Simulation summary

GeC3 (P-4m2) | PET-OMAD-S (machine-learned potential) (remark: doubtful: the cell and its end members may not have kept one structure) | energy of mixing from C and Ge in the Fd-3m structure: 798.4 meV/atom
Ge5C3 (P-43m) | DFT (PBEsol) | energy of mixing from C and Ge in the Fd-3m structure: 618.4 meV/atom
zinc-blende GeC (F-43m) | PET-OMat-S (machine-learned potential) | energy of mixing from C and Ge in the Fd-3m structure: 366.2 meV/atom
GeC7 (P-43m) | PET-OMat-S (machine-learned potential) | energy of mixing from C and Ge in the Fd-3m structure: 689.3 meV/atom